{"formula": "K2Y4Cu4Se9", "sg": "C2/m", "case": "neutral Se vacancy (site 2 of 5), 38-atom cell", "xc": "DFT-r2SCAN", "max. displacement of host atoms [Å]": 1.297}
{"formula": "Au₇AgIn₂Sb₂", "sg": "C2/m", "xc": "DFT-r2SCAN", "lattice parameter a [Å]": 5.676, "b lattice parameter [Å]": 5.677, "unit-cell parameter c [Å]": 16.84}
{"formula": "Mg6IrBi2", "sg": "P31m", "case": "Ag substituting for Ir, 1 in 6", "xc": "DFT-r2SCAN", "average DOS within approximately ±0.4 eV of the Fermi level [states/eV per atom]": 0.321}
{"formula": "Sn₂PtSe₆", "sg": "R3̄", "case": "freestanding sheet, 1L nanosheet", "xc": "HSEsol", "calculated VBM–CBM gap [eV]": 2.1}
{"formula": "Mg₅RhCu₄", "sg": "P4/mmm", "case": "Vac_Mg× (site 3 of 3), 40-atom simulation cell, with respect to the elemental phases", "xc": "vdW-DF2", "remark": "doubtful: it includes the strain energy of another functional's geometry", "defect formation energy [eV]": 1.8}
{"formula": "Ag₂FeSnS₄", "sg": "Fmm2", "case": "Bi_Sn, 1 out of 4", "xc": "DFT-HSE06", "calculated largest Eg near the Fermi energy [eV]": 0.567, "calculated ε(lowest unoccupied) − ε(highest occupied) [eV]": 0.000}
{"formula": "MnAu₄Ag", "sg": "P4/mmm", "xc": "DFT-r2SCAN", "remark": "not the ground state", "formation energy per atom [eV atom⁻¹]": -0.2}
{"formula": "ScPdNiSi₃", "sg": "C2/m", "case": "Pt_Pd, 1 out of 8", "xc": "DFT-PBEsol", "substitution energy [eV]": -0.4}
{"formula": "YFe₂Ge₂", "sg": "I4/mmm", "case": "Al_Fe, 1 out of 10", "xc": "PBEsol+DMFT", "largest screened d-shell local moment in the paramagnetic phase [Bohr magnetons]": 0.860, "largest instantaneous d-shell magnetic moment [Bohr magnetons]": 1.911}
{"formula": "Sr₂PdZn₃Ga₄", "sg": "C222", "case": "Al_Ga (site 2 of 3), 1 out of 12", "xc": "OFR2", "average DOS within approximately ±0.4 eV of the Fermi level [states/eV per atom]": 0.419}
{"formula": "Bi₃Se₄", "sg": "R3̄m", "xc": "r2SCAN+rVV10", "average DOS within approximately ±0.4 eV of the Fermi level [states/eV per atom]": 0.372}
{"formula": "MgCd₂STe₂(112̄0) slab", "sg": "P3m1", "case": "film thickness 8.8 Å", "xc": "r2SCAN+D4", "ionisation energy [eV]": 5.9}